We ran HISS+SOC on SrCu2Al (C2/m) and found that its mean atomic volume is 21.6 Å3/atom.